Computed values

With DFT (r2SCAN), we obtain for CuGdI5Li [I-4] a maximum local magnetic moment of 7.01 μB, a magnetization of 0.00 T and an E(lowest non-FM order) − E(FM) of -2 meV per magnetic atom.

With hybrid DFT (HSE06), we obtain for chromium sulfide chloride [Pmmn] a theoretical VBM–CBM gap of 1.88 eV.

With DFT (r2SCAN), we obtain for PaRbS3 [Pm-3m] a volume per atom of 29.1 Å3/atom.

Calculations on AgCu3O12V4 [Im-3] with DFT-PBE yield a maximum local magnetic moment of 0.13 μB, a magnetization of 0.00 T, a spin polarization ratio at the Fermi energy (absolute value) of 35 % and an E(lowest non-FM order) − E(FM) of 0.0 meV per magnetic atom.